Computed values

Hf2TiRu3Fe3Si3 (space group #44)
functional: SevenNet-0 (machine-learned potential)
lowest zone-center optical phonon frequency (negative if imaginary): 53.28 cm⁻¹